DFT results

Compound & Symmetry & Case & Functional & Remark & Result \\
\hline
AlN$_2$Ti & I4$_1$/amd, #141 & interstitial Os (Os$_\text{i}$), ordered alloy & r2SCAN & not checked against measurements & solution energy (against bulk Os) 10.55 eV \\
HZO (HfZrO$_4$) & Pc, #7 & O-site F complexed with Hf-site Y (F$_\text{O}$–Y$_\text{Hf}$), polar orthorhombic phase, Hf and Zr in alternate (001) planes, charge +1, spin 1/2, on the O site with 2 Hf and 1 Zr at a mean 2.11 Å, about C1 symmetry, nucleus: Zr with 7 O at 2.09 to 2.26 Å, 2.12 Å from the atom with the most spin & PBEsol on HSE06 geometries & a lower, rearranged state exists & net spin on the atom (in its Voronoi cell) -0.008 electrons \\
amorphous In-Zn-O with In:Zn = 1:2 & - & Zn atom (bonded to 4 O; 3.67 Å from the defect) at an O vacancy holding one H (charge +1; as H on metal; the missing O was bonded to 4 Zn; nearest metals Zn at 1.8 Å, Zn at 1.8 Å, Zn at 2.0 Å, Zn at 2.4 Å and Zn at 3.1 Å) & HSE06 on r2SCAN geometries & such values missed their lab check; a learned potential made the glass & quadrupole coupling C_Q of ⁶⁷Zn -12.8 MHz \\
splitting of CHCHO* into co-products HCO* and CH* on the (100) face of rhodium & - & - & optB88-vdW//rev-vdW-DF2 & the same calculation in rev-vdW-DF2 missed its lab check & activation barrier from the adsorbed reactant 1.24 eV \\
diamond-cubic Ge & Fd-3m & interstitial Mn, at the measured lattice, charge +1, spin 2, about C3v symmetry, nucleus: Ge with 4 Ge at 2.45 to 2.51 Å and 1 Mn at 2.86 Å, 2.86 Å from the atom with the most spin, mean of 3 alike & PBEsol on HSE06 geometries & - & net spin on the atom (in its Voronoi cell) 0.034 electrons \\
amorphous Ga-Zn oxide (Ga:Zn = 5:1) & - & O atom (bonded to 2 Ga; to 3 Ga without the defect; 3.03 Å from the defect) at interstitial H (charge +1; as a hydroxyl; nearest metals Ga at 2.4 Å, Ga at 2.5 Å, Ga at 2.9 Å, Ga at 3.0 Å and Ga at 3.0 Å) & HSE06 on r2SCAN geometries & such values missed their lab check; a learned potential made the glass & quadrupole coupling C_Q of ¹⁷O 5.48 MHz \\
MoO$_2$Cl$_2$ on OH/H-terminated GaAs(110), one OH per top Ga and one H per top As & - & coverage 0.74 per nm², reacted: split into MoO3Cl (with O from the surface, unbound) and Cl (on Ga), 1 Mo-Cl bond opened & ωB97M-V//r2SCAN+rVV10 & not checked against measurements; the surface is metastable, as it has a lower form; other products may be lower & reactive adsorption energy from the gas (negative if exothermic) -1.69 eV \\
aqueous cleavage of the Si-O bond of Si-OH at a bridgehead of the cage Si(OSiH2O)3SiH (a cluster model of SiO2) by water & - & associative reaction in pure water with 3 more waters included explicitly, alternative to the lowest route found & PBE0-D3(BJ)/SMD//B3LYP-D4 & this method missed its lab check & Gibbs energy barrier at 25 °C (largest rise from the reactants or any minimum reached first) 81.5 kJ/mol \\
amorphous InGaZnO_x (In/Ga/Zn molar ratio 1/3/2) & - & O atom (bonded to 1 In and 3 Zn; 3.14 Å from the defect) at an O vacancy (charge 0; the missing O was bonded to 1 In, 2 Ga and 1 Zn; nearest metals In at 1.6 Å, Ga at 2.0 Å, Zn at 2.1 Å, Ga at 2.2 Å and Zn at 3.6 Å) & HSE06 on r2SCAN geometries & such values missed their lab check; a learned potential made the glass & quadrupole coupling C_Q of ¹⁷O -1.68 MHz \\
palladium silicide (Pd$_2$Si) & P-62m, #189 & Si-site Mo (Mo$_\text{Si}$), most stable of the symmetry-inequivalent sites & RPBE on r2SCAN geometries & not checked against measurements & solution energy (against bulk Mo and bulk Si) 3.27 eV \\
otherwise H-passivated (110) surface of Si & - & band of the Si-H stretch of SiH bonded to three Si (one mode per cell) beside the reacting site before the step Si2H6(g) → SiH3* + SiH3* (at two bonded surface atoms (bare Si and bare Ge)), 1.3 nm² supercell & rev-vdW-DF2 & not checked against measurements & infrared intensity (per cell, field normal to the surface) 10 km/mol \\
Si-N bond breaking at Si(NH$_2$)$_2$-NH of the Si(NH$_2$)$_2$NH(SiH$_2$NH) ring, a model cluster for silicon nitride, by HF in the presence of H$_3$O⁺ in water & - & associative route in 1 M pre-associated etchant with 3 extra explicit solvent waters & ωB97M-V/SMD//B3LYP-D4 & this method missed its lab check; ωB97M-V's Si-N barriers are far below those from measured etch rates & continuum solvation part of the Gibbs energy barrier at 25 °C 4.5 kJ/mol; zero-point part of the Gibbs energy barrier at 25 °C -4.5 kJ/mol; thermal enthalpy part of the Gibbs energy barrier at 25 °C -1.8 kJ/mol; entropic (-TΔS) part of the Gibbs energy barrier at 25 °C 3.0 kJ/mol \\
reaction Al(CH3CH(CH2)CH3)3Cl* → Al(CH3CH(CH2)CH3)2Cl* + CH3CH(CH2)CH3* on Al/Cu-terminated θ-CuAl2(101) & - & - & rev-vdW-DF2 & - & Al-C distance in the transition state (breaking bond) 2.25 Å; magnitude of the transition state's imaginary frequency (rigid slab) 250 cm-1; net Bader charge on the adsorbate in the transition state -0.91 e; zero-point correction to the forward barrier 0.01 eV \\
α-Al2O3 & R-3c & Mo on Al's site, net spin 1 μB at charge +2 and 2 μB at charge +1 & r2SCAN & such energies were too low in their lab check & vertical emission energy if radiative (electron capture at charge +2) 4.37 eV; vertical photoionization energy (electron release from charge +1) 6.59 eV; vertical emission energy if radiative (hole capture at charge +1) 0.57 eV; vertical photoionization energy (hole release from charge +2) 2.78 eV \\
C replacing O near the interface of an amorphous SiO$_2$ layer on amorphous InGaZnO$_4$ & - & 6.7 Å from interface 2 on the amorphous InGaZnO$_4$ side & HISS & one site in one model; shallow levels aren't counted; includes a wider rearrangement of the stack; its depth differs with its charge & stable charge with the Fermi level at the VBM of amorphous InGaZnO4 6 e; stable charge with the Fermi level at the CBM of amorphous InGaZnO4 4 e \\
zinc-blende gallium phosphide & - & Ga-site Sb (Sb$_\text{Ga}$), charge -1, spin 1/2, about C3v symmetry, nucleus: Ga with 4 P at 2.35 to 2.37 Å, 3.29 Å from the atom with the most spin, mean of 3 alike & r2SCAN on HSE06 geometries & the isotropic part lacks core polarization; in a test radical the isotropic part was over 25% off the all-electron value & isotropic ⁶⁹Ga hyperfine coupling a -22.5 MHz; axial ⁶⁹Ga hyperfine coupling b (A∥ = a + 2b) 1.97 MHz \\
iridium (Ir) & Fm-3m, #225 & Ar trapped at a vacancy, Ar with 12 Ir in its coordination shell, energy to create the vacancy included, uptake from Ar gas & r2SCAN & not checked against measurements & solution energy (without zero-point energy) 8.53 eV; solution energy (with zero-point energy) 8.57 eV \\
boron nitride (BN) & - & recoiling N atom, h-BN structure, bonded to 3 B, 192-atom cell, 0 K, r2SCAN+rVV10 lattice parameters, PKA direction [0.16 -1 0.84 0.47] in four-index notation, 60° off-bond, 1.0 Å impact parameter on the N atom 4.2 Å ahead, individual trajectory, recoil energy 24.8 eV & r2SCAN molecular dynamics & - & kinetic energy of the struck atom (at 2.43 fs) 22.07 eV; kinetic energy of the struck atom (at 3.66 fs) 19.88 eV; kinetic energy of the struck atom (at 5.6 fs) 16.75 eV; kinetic energy of the struck atom (at 7.7 fs) 13.71 eV; kinetic energy of the struck atom (at 11.66 fs) 9.22 eV; kinetic energy of the struck atom (at 17.53 fs) 5.10 eV \\
one S atom on free-standing graphene with a four-atom hole (one C and its three neighbours) & - & - & r2SCAN+rVV10 & bonds of the sheet break open; only between two bound sites, not for getting free; leaving the opening costs more & zero-point correction to the barrier to pass through the sheet from where it lands -0.01 eV \\
the reaction Si3H8* → SiH3SiHSiH3* + H* on Si-terminated CoSi2(111) precovered with 3.6 CO per nm² & - & 1.12 nm² cell & rev-vdW-DF2 & this method missed its lab check on clean surfaces' barriers & activation barrier from the adsorbed reactant 0.50 eV \\
HF-induced splitting of Cd(OH)(H$_2$O)$_2$-SeH (CdSe model cluster) at its Cd–Se bond under aqueous conditions & - & 3 added explicit waters, c(etchant) = 1 mol/L, via initial addition of the new group to the metal & ωB97M-V/SMD//B3LYP-D4 & this method missed its lab check; the metal has fewer neighbors than in many solids, so may react far more easily than its film; the metal may hold too few waters; ωB97M-V's barriers on metals are below measured ones & Gibbs energy barrier at 25 °C (largest rise from the reactants or any minimum reached first) 60.4 kJ/mol; log10 of the Eyring rate per bond in s⁻¹ (25 °C, 1 mol/L of etchant) 2.2 \\
Ti5Si3 & P63/mcm & (0001) surface, Mn5Si3-type structure, 15.3 Å slab, relaxed in the 1×1 cell, cut between atomic planes 1.28 Å apart, with Ti outermost on one side and Ti and Si on the other & r2SCAN & r2SCAN probably overstates the clean faces' magnetism & work function (on the side cut with Ti outermost) 3.06 eV; work function (on the side cut with Ti and Si outermost) 4.34 eV \\
gas-phase ligand exchange Ir(acac)(CO)$_2$ + AlH(CH$_3$)$_2$ → IrH(CO)$_2$ + Al(acac)(CH$_3$)$_2$ & - & acac: acetylacetonate & transition-state theory with Eckart tunneling on r2SCAN-D4//ωB97X-D3(BJ) & not checked against measurements; a lower saddle may exist; overstated, as the saddle lies below the reactants & log10 of the rate constant in cm³ molecule⁻¹ s⁻¹ (100 °C, high-pressure limit) -9.5; log10 of the rate constant in cm³ molecule⁻¹ s⁻¹ (200 °C, high-pressure limit) -9.9; log10 of the rate constant in cm³ molecule⁻¹ s⁻¹ (300 °C, high-pressure limit) -10.7; log10 of the rate constant in cm³ molecule⁻¹ s⁻¹ (400 °C, high-pressure limit) -11.4 \\
bare Cu(111) & - & F atom (bonded to C; one of 2 alike) of intact adsorbed CF2, coverage 1.14 per nm² & r2SCAN ΔSCF on r2SCAN+rVV10 geometries & not checked against measurements & core-level F 1s binding-energy shift (relative to F bonded to C in gaseous CF2, after adding the adsorbate-free surface's work function) -4.78 eV; initial-state part of the F 1s shift (relative to F bonded to C in gaseous CF2, after adding the adsorbate-free surface's work function) -0.78 eV; final-state (screening) part of the F 1s shift (relative to F bonded to C in gaseous CF2, after adding the adsorbate-free surface's work function) -4.00 eV \\
AlN(0001), with three F for every four top Al atoms & - & surface Al atom (bonded to 3 N; 1.9 Å below the adsorbate-free surface's top heavy atom) beside intact adsorbed ZnEt2, coverage 1.00 per nm² & PBEsol ΔSCF on r2SCAN+rVV10 geometries & its lab check passed, but had no case like this; the slab has an unscreened polarization field; the slab's own field lowers the top's lines by roughly 0.55 eV against the substrate's; at best metastable, as a reacted form is lower; a bond of the surface opens & core-level Al 2p3/2 binding-energy shift (relative to the substrate's own line) 0.66 eV \\
am-HfO$_2$ with a surface OH concentration of 6.7 per nm² & - & C atom (bonded to 3 H and N) of intact adsorbed MeNH2, adsorbed at a surface density of 0.84 × 10¹⁴ per cm² & r2SCAN ΔSCF on r2SCAN+rVV10 geometries & its lab check passed, but had no case like this; one small patch, and a learned potential made the glass & core-level C 1s binding energy (from the vacuum level of the adsorbate-free surface, calibrated to one measured line) 290.83 eV \\
non-crystalline Ga$_2$O$_3$ & - & reaction Ga-O + NH3 → Ga-NH2 + H-O of one molecule with one Ga-O bond, single typical site: bond length 2.01 Å, Ga under attack with 6 O neighbors, departing O with 3 Ga neighbors and angles to the bond of 112° and 136° & PBE0-D3(BJ) on r2SCAN+rVV10 geometries & a learned potential made the glass; a higher saddle may lie on the way & computed gap of the cell at Γ (at the transition state) 4.29 eV \\
borophosphosilicate glass with three B and two P to 14 Si (modelled as Si28B6P4O75) & - & reaction Si-O + HBr → Si-Br + H-O of one molecule with one Si-O bond, at the bond with the lowest transition state found & r2SCAN on r2SCAN+rVV10 geometries & barely checked against measurements; the glass is a bond-switching model; probably about 0.2 eV too low, to judge by coupled cluster on molecules; a higher saddle may lie on the way & activation barrier (from the molecule's lowest state beside the bond) 1.05 eV \\
hafnium carbide (HfC) & Fm-3m, #225 & vacancy-mediated Ru diffusion, on the Hf sublattice, in a pair with one Hf vacancy & optB86b-vdW on r2SCAN geometries & the same calculation in r2SCAN missed its lab check; a lower path may be missing & activation energy of diffusion at a fixed vacancy concentration 3.21 eV \\
a shorted capacitor of tetragonal (P4mm) PbTiO3 (001) between RuO2-ended SrRuO3(001) electrodes & - & 17 cation planes thick, ending in PbO, cubic perovskite SrRuO3 strained to fit the film, abrupt single-domain model, with Ca in place of all the outermost cations at its top interface, polarized toward the top interface, at the interface that the polarization points away from & r2SCAN+rVV10 & not checked against measurements & distance from the film's outermost cations to the electrode's first plane 2.30 Å; buckling of the electrode's first plane 0.11 Å; Bader charge of the nearer half of the electrode 0.05 e/nm²; mean Bader charge of the film's outermost O -1.10 e; greatest height of the film's O beyond its outermost cations 0.28 Å \\
the reaction Rh(CH2CHCH2)(CO)2* → Rh(CH2CHCH2)(CO)* + CO* on Si-terminated MnP-type RhSi(011) (axes b < a < c) precovered with 20.2 Rh per nm² & - & 1.58 nm² cell & RPBE//rev-vdW-DF2 & the surface itself rearranges; the top lies below the separated reactants or products & energy of the transition state relative to the gas-phase reactant -2.63 eV \\
α-quartz SiO2 & P3221 & N on O's site next to interstitial F, net spin 1 μB at charge -1 and 0 μB at charge -2 & HSE06 & it has rearranged away from the named sites; the pair isn't bound at some charges & mass-weighted displacement ΔQ between the charge states (-1/-2) 12.93 amu^½ Å; largest displacement of an atom between the charge states (-1/-2) 2.23 Å \\